Calculated properties

Within rev-vdW-DF2, a neutral Se interstitial in RaGa2SiSe6 (P1) (30-atom cell, from the pure elements) (remark: doubtful: it includes the strain energy of another functional's geometry) is found to have a formation energy E$_f$ of 1.46 eV.
Within DFT (r2SCAN), Cl substituting for O in Ra2FeTaO6 (Fm-3m) (1 in 24) (remark: not the ground state; doubtful: the run may have ended in a false, metastable or unconverged electronic or spin state) is found to have a largest atomic spin magnetic moment of 3.917 μB.
monoclinic CdSnO$_3$(010) surface (P2$_1$/m) (8.1 Å thin film) was studied in HSEsol, where its EA equals 4.54 eV.
Within HISS, a (010)-oriented slab of Pt$_5$In (slab thickness ca. 8 Å, Miller indices {110} referred to the underlying cubic lattice) is found to have a calculated band gap of 0.00 eV.
A Pd-for-Nb substitution (PdNb) in A15 Nb$_3$Sn (Pm$\bar{3}$n) (substitution level 1/24) was studied in r2SCAN+SOC (remark: doubtful: it includes the strain energy of another functional's geometry), where its substitution energy equals -0.61 eV.
monoclinic Mg$_3$ZnAl (C2/m) was studied in DFT (PBEsol), where its DOS within ~0.2 eV of E$_F$ equals 0.328 states/eV per atom.
Within DFT (r2SCAN), the (11-20) surface of TaCo2NiSi5 (P3m1) (7.6 Å film) is found to have a workfunction of 4.79 eV.
A neutral Au vacancy (VAu) (site 4 of 4) in triclinic Au$_4$InSi (P$\bar{1}$) (36-site supercell) was studied in DFT (PBEsol), where its DOS within ~0.4 eV of E$_F$ equals 0.322 states/eV per atom.
The (10-10) surface of MnNi5 (P-62m) (14.8 Å film) was studied in MEAM (force field), where its surface formation energy equals 1.87 J/m2.
Within SCAN+rVV10, CsRb2Ag3BiSb (R3m) is found to have a calculated band gap of 1.29 eV.
monoclinic Ca$_2$Sc$_2$AlZn$_7$ (P2$_1$) (intermediate pair) was studied in DFT (r2SCAN) (remark: doubtful: the average over energy may be far from the value at the Fermi level itself, and can even change the other way), where its DOS within ~0.4 eV of E$_F$ equals 0.483 states/eV per atom.
A Be-for-Al substitution (BeAl) in tetragonal RuAl$_2$ (I4/mmm) (substitution level 1/18) was studied in r2SCAN+rVV10, where its calculated energy of the lowest unoccupied state relative to the highest occupied state equals 0.000 eV.